1. amorphous SiO2 with 4.1 OH per nm², reaction C4H10O3P* + H2O → BuPO3H2 + OH* at a full inhibitor layer of butylphosphonic acid (bound by BuPO3H2 + OH* → PC4H10O3* + H2O; 3.4 per nm²), 1.45 nm² cell, gas at 10 Pa: transition-state theory on rev-vdW-DF2//r2SCAN+rVV10 (remark: r2SCAN+rVV10 missed its lab check on layers' densities and losses; one patch of a glass that a learned potential made; the slab has a lower form) Arrhenius desorption energy E_des of the gaseous product, T = 250 °C 0.91 eV, log10 of the rate coefficient for desorption of the gaseous product in s⁻¹ at 250 °C 11.0
2. dissociative electron attachment to gas-phase Pb(OH)4 forming OH⁻ and Pb(OH)3: B2GP-PLYP-D3(BJ)//ωB97X-D3(BJ) (remark: not checked against measurements) thermochemical threshold E_th(0 K) 0.68 eV
3. non-crystalline InGaZnO4 formed by cooling at 270 kelvin per picosecond, O atom (neighbours Zn at 2.00 Å (which has 4 O), In at 2.10 Å (6 O), In at 2.22 Å (6 O), In at 2.22 Å (6 O)), defect-free, quenched sample 6: LAK ΔSCF on r2SCAN geometries (remark: not checked against measurements; a learned potential made the glass) O 1s XPS binding energy shift vs. the mean over O atoms in the defect-free film -0.36 eV
4. CHCHO(a) → C2H2(a) + O(a) on the Ir(211) facet: harmonic transition-state theory on r2SCAN+rVV10//rev-vdW-DF2 (remark: the same calculation in rev-vdW-DF2 missed its lab check on barriers) log10 k_fwd (s⁻¹) at 200 °C 3.4, log10 k_fwd (s⁻¹) at 300 °C 5.0, log10 k_fwd (s⁻¹) at 400 °C 6.1, log10 k_b (s⁻¹ per site, unit coverages) at 300 °C -2.4
5. indium gallium oxide (amorphous, 1 In per 5 Ga), O atom (bonded to 2 In and 1 Ga; to 2 In and 2 Ga without the defect; 3.13 Å from the defect) at interstitial H (charge -1; as H on metal; nearest metals Ga at 1.7 Å, Ga at 1.8 Å, Ga at 2.3 Å, Ga at 2.8 Å and In at 3.3 Å): r²SCAN (remark: such values missed their lab check; a learned potential made the glass; usually not the lowest form at this charge) ¹⁷O NMR quadrupolar coupling parameter C_Q 4.29 MHz, asymmetry η_Q of the quadrupole coupling tensor 0.35
6. isolated B⁰–Se⁰ atom pair, lowest electronic state found, relative to the separate atoms: scalar-relativistic Hartree-Fock (remark: not checked against measurements) interaction potential at an internuclear distance of 0.35 Å 1022.3 eV, interaction potential at an internuclear distance of 0.4 Å 731.0 eV, interaction potential at an internuclear distance of 0.45 Å 525.2 eV, interaction potential at an internuclear distance of 0.5 Å 383.8 eV, interaction potential at an internuclear distance of 0.6 Å 217.5 eV, interaction potential at an internuclear distance of 0.7 Å 132.5 eV
7. the aqueous cleavage of the Si-C bond of Si(OH)3-CH2SiH3 (a cluster model of SiC or SiCO) by HF2⁻, 2 further explicit waters, etchant at 1 mol/L, associative path: ωB97M-V/SMD//B3LYP-D4 (remark: this method missed its lab check) electronic energy of the pre-reaction complex with respect to the separated reactants -50.6 kJ mol⁻¹, E_el(TS1, Si-F formation) − E_el(separated reactants) -6.0 kJ mol⁻¹, ΔE_el(separated reactants → intermediate adduct) -27.8 kJ mol⁻¹, electronic energy of TS2 (Si-C bond cleavage and H transfer) relative to the separated reactants 94.5 kJ mol⁻¹, ΔE_elec of the product complex vs. separated reactants -136.1 kJ mol⁻¹
8. 4H-SiC [P63mc], lithium replacing carbon (Li_C), 4H polytype, quasi-cubic (k) C site, charge +3, Li relaxed off the site, like an interstitial beside a vacancy, no free-carrier scattering, 1e20 defects/cm³, averaged over directions: HSE06 (partly with r2SCAN force constants) + T-matrix and Boltzmann transport (remark: the same calculation in r2SCAN missed its lab check on dopants that give free carriers; the defect's scattering is probably a little low; from a small supercell, whose images affect the defect strongly) phonon thermal conductivity k_ph at room temperature for a Casimir length of 20 nm 23.9 W/(m·K), phonon thermal conductivity k_ph at room temperature for a Casimir length of 100 nm 47.8 W/(m·K), phonon thermal conductivity k_ph at room temperature for a Casimir length of 1000 nm 79.6 W/(m·K)
9. amorphous 5:1:6 indium-gallium-zinc oxide, O atom (bonded to 4 In; 2.54 Å from the defect) at interstitial H (charge -1; as H on metal; nearest metals In at 1.9 Å, In at 1.9 Å, In at 2.8 Å, Zn at 3.0 Å and Zn at 3.2 Å): HSE06 on r2SCAN geometries (remark: such values missed their lab check; a learned potential made the glass; usually not the lowest form at this charge) ¹⁷O NMR quadrupolar coupling parameter C_Q -2.73 MHz
10. Al2O3 on Al0.25Ga0.75N(0001), N atom (bonded to 1 Al at 1.87 Å and 3 Ga at 1.94 to 1.97 Å; 3.3 Å from the defect's centre; 6.1 Å into the Al0.25Ga0.75N from the interface at the N face (000-1) of Al0.25Ga0.75N) at an N vacancy (charge 0; spin moment 1 μB; 6.1 Å into the Al0.25Ga0.75N from the interface at the N face (000-1) of Al0.25Ga0.75N) in a stack: r2SCAN ΔSCF on HSE06 geometries (remark: atoms' shifts narrowly missed their lab check; one small model of the interface; the glass has partly ordered; the mean of any spin-split line) N 1s core-level shift (CLS) referenced to the same atom in the defect-free cell -0.29 eV
11. HCl on free-standing monolayer MoS2 with 1/16 of the top-layer S atoms removed, coverage 0.72 per nm², intact: HSE06-D3//r2SCAN+rVV10 (remark: not checked against measurements) adsorption energy (negative if bound) -0.33 eV
12. bare Mo(110) versus amorphous SiO2 with 4.1 OH per nm², initial uptake of MoOF4 after the inhibitor aniline (100 Pa; a layer with a one-molecule gap in each cell wherever it stays), precursor at 10 Pa: transition-state theory on r2SCAN+rVV10 (no better than guessing on published processes) (remark: this method missed its lab check on sticking probabilities; first steps on ideal surfaces, not a film's selectivity; one patch of a glass that a learned potential made; the slab has a lower form; this approach missed its lab check on selectivity; uptake on Mo(110) may be too high) log10(R_Mo(110)/R_SiO2) for uptake at 250 °C 0.0, log10(R_Mo(110)/R_SiO2) for uptake at 400 °C 0.5, log10(R_Mo(110)/R_SiO2) for uptake at 550 °C 1.1
13. RhSi [Pnma], 0.2 at.% excess Rh: PBEsol + dilute-defect thermodynamics (remark: the same calculation in r2SCAN missed its lab check on diffusion in compounds) effective activation energy for Si vacancy-mediated diffusion along the a axis at 300 °C (formation + migration) 2.46 eV
14. clean AlN(10-10), band of the rock of NH2 bonded to Al and N (mixed with the twist of NH2 bonded to Al and N; one mode per cell) at the reacting site after the step N2H4(g) → N2H3* + H* (at two bonded surface atoms (bare Al and bare N)), 1.2 nm² cell: GGA-PBEsol (remark: the product may have lower forms) harm. freq. 749 1/cm
15. F at the metal/ceramic-type coincidence boundary joining Ir(111) to the Si-terminated (111) face of 3C-SiC, one solute atom per 0.77 nm², matched at 4:3 surface cells, rotated by 30°, SiC strained by 1.9% and 1.9%: RPBE (remark: the same calculation in r2SCAN missed its lab check; an idealized interface, with no sites tried inside the SiC; the conductor would break within itself first; includes a transfer of charge that parted faces wouldn't have) effect of solute on work of separation, per solute atom, Rice-Wang (positive = cohesion-enhancing, negative = embrittling), SiC-side fracture surface carrying the solute -4.85 eV
16. amorphous In-Ga-Zn oxide (In:Ga:Zn = 10:1:1), In atom (with a share of the trapped electrons; neighbours O at 2.07, 2.08 and 2.20 Å; nearest metal Zn at 3.06 Å; 2.7 Å from the defect) at interstitial H (charge -1; as a hydroxyl; nearest metals In at 2.6 Å, In at 2.6 Å, In at 2.6 Å, In at 2.7 Å and In at 3.4 Å): LAK on r2SCAN geometries (remark: such values missed their lab check, which had only other elements; a learned potential made the glass; it may ionize in a larger cell; metals trap two of the electrons, and in HSE06 such forms are almost never as stable as charge +1) ¹¹⁵In NQCC (C_Q) 234 MHz, asymmetry η_Q of the quadrupole coupling tensor 0.44
17. indium gallium oxide (amorphous, 1 In per 1 Ga), O atom (bonded to 2 In and 1 Ga; 2.99 Å from the defect) at an O vacancy holding one H (charge +1; as H on metal; the missing O was bonded to 2 In and 1 Ga; nearest metals In at 1.8 Å, In at 2.0 Å, Ga at 2.8 Å, In at 3.6 Å and Ga at 3.7 Å): HSE06 on r2SCAN geometries (remark: such values missed their lab check; a learned potential made the glass; includes a lasting rearrangement of the glass) ¹⁷O NMR quadrupolar coupling parameter C_Q 4.71 MHz
18. gas-phase dissociation Ni(CO)(CNMe) → Ni(CNMe) + CO, CNMe: methyl isocyanide: r2SCAN-D4//ωB97X-D3(BJ) (remark: not checked against measurements) BDE(0 K) 2.46 eV
19. splitting of the silicon model compound Si(SiH3)(OH)F-SiH3 at the Si-Si bond by the HF2⁻ anion in water, 3 further explicit waters, etchant at 1 mol/L, associative path: ωB97M-V/C-PCM//B3LYP-D4 (remark: this method missed its lab check) ΔG(separated reactants → reactant complex) at 25 °C 22.5 kJ mol⁻¹, G(TS1) − G(separated reactants) for Si–F bond formation with H transfer at 25 °C 25.6 kJ mol⁻¹, G_rel of the 1st intermediate (adduct, T = 25 °C, referenced to separated reactants) 8.7 kJ mol⁻¹, ΔG‡ of TS2 (Si–Si scission, 25 °C) measured from the separated reactants 51.0 kJ mol⁻¹, G(INT2) − G(separated reactants) at 25 °C (bond broken, new group on the center) 40.0 kJ mol⁻¹, Gibbs free energy change at 25 °C from the separated reactants to the third transition state (2 H transfers) 44.7 kJ mol⁻¹
20. W native oxide, modeled as a-WO3 with 4.1 OH/nm², reaction MoCl5 → MoCl4* + Cl* at a full inhibitor layer of (dimethylamino)trimethylsilane (bound by SiMe3(NMe2) + H* → SiC3H9* + C2H7N; 2.7 per nm²), 1.46 nm² cell, gas at 10 Pa: transition-state theory on r2SCAN+rVV10 (remark: not checked against measurements; a higher saddle may lie on the way; a surface atom is drawn up, over an unknown barrier; an unconfirmed saddle; one patch of a glass that a learned potential made; with estimated vibrations) log10(k_rev/s⁻¹) at 400 °C 5.1
21. a-Si3N4 surface bearing 4.3 NH2 groups and 4.3 NH groups per nm², reaction NH2* + APTES → C9H22NO3Si* + NH3 (APTES = (3-aminopropyl)triethoxysilane), 1.16 nm² cell, gas at 10 Pa: transition-state theory on ωB97M-V//r2SCAN+rVV10 (remark: r2SCAN+rVV10 missed its lab check on sticking probabilities; crowded by its periodic images; its edge-sharing tetrahedra may be unusually reactive; one patch of a glass that a learned potential made; the slab has a lower form; with estimated vibrations) log k (base 10, k in s⁻¹) for the surface reaction from the adsorbed state at 250 °C -2.8
22. indium gallium oxide (amorphous, 1 In per 2 Ga), O atom (bonded to 1 In and 2 Ga; 2.88 Å from the defect) at an O vacancy holding one H (charge +1; as H on metal; the missing O was bonded to 2 In and 2 Ga; nearest metals Ga at 1.8 Å, Ga at 2.2 Å, In at 2.3 Å, In at 2.7 Å and Ga at 3.5 Å): LAK on r2SCAN geometries (remark: such values missed their lab check; a learned potential made the glass; includes a lasting rearrangement of the glass) ¹⁷O NMR quadrupolar coupling parameter C_Q 5.01 MHz
23. second intermediate in the aqueous cleavage of the Si-O bond of Si(OSiH3)F2-OSiH3 (a cluster model of SiO2) by HF2⁻ with NH4⁺, 3 further explicit waters, etchant at 1 mol/L, its parts already together, associative path; at this point: adduct: ωB97M-V/SMD//B3LYP-D4 Si-O Wiberg bond order (bond to the leaving group) 0.38, partial charge on the central Si from IAO population analysis 1.96 e, intrinsic atomic orbital (IAO) charge of the departing oxygen -0.85 e
24. gaseous HfMeCl⁺, doublet, cation of: chloro(methyl)hafnium: ωB97X-D3(BJ) q_Hirshfeld(Hf) 1.06 e, Hirshfeld fragment charge of the CH3 ligand -0.02 e, q_Hirshfeld(Cl) -0.04 e, Hirshfeld spin population ρ_spin(Hf) 0.96, methyl Hirshfeld spin population 0.03, Hirshfeld spin population ρ_spin(Cl) 0.01
25. gaseous HfCl3(NEtMe): PBE0-D3(BJ) shortest Hf-Cl distance, centre to ligand 2.323 Å, maximum Hf-Cl distance between the central atom and its ligands 2.336 Å, coordination bond length Hf-N, central atom to ligand 1.966 Å, IAO atomic charge at the Hf centre 1.26 e, net atomic charge of the central hafnium atom by Bader partitioning 2.42 e
26. HexSH adsorbed on bare Cu(111), coverage 0.67 per nm², intact: r2SCAN+rVV10 net charge of the adsorbed species by Bader partitioning 0.05 e, change in surface work function due to the adsorbate -0.90 eV
27. alpha-AlF3 [R-3c], interstitial Si: HSE (remark: this charge state isn't settled) minimum Si–F interatomic distance in charge state +4 1.66 Å, minimum Si–F interatomic distance in charge state +2 2.07 Å, minimum Si–F interatomic distance in charge state 0 1.58 Å, minimum Si–F interatomic distance in charge state -1 1.63 Å, minimum Si–F interatomic distance in charge state -2 1.66 Å
28. elementary step CH2NH2* → CH2* + NH2* on Si-terminated PtSi(011) (b < a < c setting): optB88-vdW//rev-vdW-DF2 (remark: not checked against measurements) surface reaction energy ΔE, each adsorbate in its own cell -0.42 eV
29. interstitial O at the coincidence interface of Al-terminated θ-CuAl2(001) with Ti(0001), one solute atom per 1.08 nm², matched at 3:15 surface cells, rotated by 15°, Ti strained by 0.1% and -3.6%: GGA-PBEsol (remark: the same calculation in r2SCAN missed its lab check; an idealized interface, with no sites tried inside the Ti; the partner has distorted; the interface was relaxed in a higher electronic state; the fracture surfaces are metastable; the conductor would break within itself first) solute-induced change in the work of separation per solute atom in the Rice-Wang model, solute on the Ti side after fracture (negative = embrittling) -0.85 eV
30. amorphous Zn2SiO4, reaction Si-O + H2O → Si-OH + H-O of one molecule with one Si-O bond, at one 1.6 Å bond picked for a low transition state, with the attacked Si bonded to 4 O, and the leaving O to 1 Si and 1 Zn at an angle of 109° to the bond: r2SCAN+rVV10 (remark: not checked against measurements; a learned potential made the glass; other bonds change too; the search is unsure in glasses with a metal) initial-state energy (molecule next to the bond) referenced to the free gas and the bare glass -1.09 eV
31. O-site N dopant in amorphous InGaZnO (In/Ga/Zn = 2/1/1), at an O site originally bonded to Zn at 1.97 Å, In at 2.16 Å, In at 2.18 Å, In at 2.26 Å: HSE06 (relaxed in HSE06) (remark: a learned potential made the glass; not checked against measurements, and a related check on crystals missed; one site in one model) O vacancy filling energy relative to ½N2 (q = 0 empty, q = -1 filled, E_F at the CBM, negative if exothermic) 0.44 eV, O vacancy filling energy relative to ½N2 (q = +2 empty, q = -1 filled, E_F at the CBM, negative if exothermic) 0.62 eV
32. Ni(iPr-amd)2 adsorbed on Ni-terminated δ-Ni2Si(100) (axes b < a < c), iPr-amd: N,N'-diisopropylacetamidinate: detailed balance with unit sticking on rev-vdW-DF2 (remark: this method missed its lab check on binding energies) log10 of the rate constant for desorption in s⁻¹ at 200 °C -11.6, log10 of the rate constant for desorption in s⁻¹ at 300 °C -5.8, log10 of the rate constant for desorption in s⁻¹ at 400 °C -1.7